Computed values

* clean GaN(10-10) under −3.0% biaxial strain, neutral Al atom on Ga's site, slab model with a 1.24 nm² lateral cell: RPBE//r2SCAN+rVV10 (remark: r2SCAN+rVV10 missed its lab check) ΔE_seg from layer 6 to the surface layer, negative when the atom prefers the surface layer 0.44 eV, total-energy difference E_2nd layer − E_6th layer -0.02 eV, segregation energy from the 6th to the 3rd atomic layer, negative if favorable 0.02 eV, segregation energy to the 4th atomic layer from the 6th (negative = energetically favored) 0.01 eV